DFT results

SrCaZr2O6 (space group P4/mmm) / G0W0+BSE / binding energy of the lowest direct exciton: 0.621 eV / reflectance at 589 nm: 12.32 % / refractive index at 589 nm: 2.082